First-principles data

* TiTa$_2$Nb$_2$N$_5$(100) surface [C2/m, monoclinic], slab thickness = 3.5 Å: GGA-PBE (remark: doubtful: it includes the strain energy of another functional's geometry) surface energy γ 1.67 J/m²
* Cu3Sn [P63/mmc], (0001) surface, 4.3 Å film: WC (remark: doubtful: it includes the strain energy of another functional's geometry) surface energy γ 1.38 J/m²
* TiVGe2Si2 [C2], (100) surface, 6.3 Å film: SevenNet-0 (machine-learned potential) surface energy γ 1.23 J/m²
* LaVN$_2$F$_2$(110) surface [Imma, orthorhombic], slab thickness = 8.0 Å: GGA-PBEsol surface energy γ 0.60 J/m²
* CuZr$_2$(110) surface [I4/mmm, tetragonal], slab thickness = 4.5 Å: EAM (force field) surface energy γ 1.26 J/m²
* NiAuCu$_2$In$_2$(11$\bar{2}$0) surface [P3m1, trigonal], slab thickness = 4.4 Å: GGA-PBEsol surface energy γ 1.01 J/m²
* ordered PtGe$_{0.5}$Si$_{0.5}$(010) surface [P2$_1$/m, monoclinic], slab thickness = 7.4 Å: GGA-PBE surface energy γ 1.21 J/m²
* monoclinic ZrO$_2$(001) surface [P2$_1$/c, monoclinic], slab thickness = 7.8 Å: MACE-MPA-0 (machine-learned potential) surface energy γ 1.03 J/m²; vs observed: ZrO2 (monoclinic, P21/c): mean surface energy 2.9 J/m² (surface enthalpy, hydrated surface, averaged over facets, calorimetry on nanoparticles)
* K$_4$ZnP$_2$(11$\bar{2}$0) surface [R$\bar{3}$m, rhombohedral], slab thickness = 5.6 Å: GGA-PBE (remark: doubtful: it includes the strain energy of another functional's geometry) surface energy γ 0.33 J/m²
* ordered W$_{0.75}$Mo$_{0.25}$(010) surface [P2$_1$/m, monoclinic], slab thickness = 4.4 Å: PET-OMAD-S (machine-learned potential) surface energy γ 3.23 J/m²
* Sn$_2$CGe(11$\bar{2}$0) surface [R3m, rhombohedral], slab thickness = 5.9 Å: revPBE (remark: doubtful: it includes the strain energy of another functional's geometry) surface energy γ 0.18 J/m²
* hcp Hf [P63/mmc], (10-10) surface, 13.7 Å film: GGA-PBE (remark: doubtful: it includes the strain energy of another functional's geometry) surface energy γ 1.87 J/m²